DFT results

GeSi7C2 [Imm2], on the lattice of SnSi7C2
functional: PBEsol
DOS within ~0.2 eV of EF: 0.236 states/eV per atom